Calculated properties

Formula & System & Theory & Remark & Initial-state O 1s binding-energy shift (relative to its element's mean in the defect-free film) [eV] & Initial-state O 1s binding-energy shift (relative to the same atom without the defect) [eV] \\
\hline
InGaZnO4 in the amorphous phase & O atom (bonded to 1 In, 2 Ga and 1 Zn; 2.98 Å from the defect) at interstitial H (charge -1; as H on metal; nearest metals Ga at 1.8 Å, In at 2.0 Å, Ga at 2.9 Å, In at 2.9 Å and In at 3.0 Å) & r²SCAN & not checked against measurements; a learned potential made the glass; usually not the lowest form at this charge; without the cell's charged background, about 0.2 eV higher per unit of positive charge; with the core hole its sign may differ & 0.43 & 0.10 \\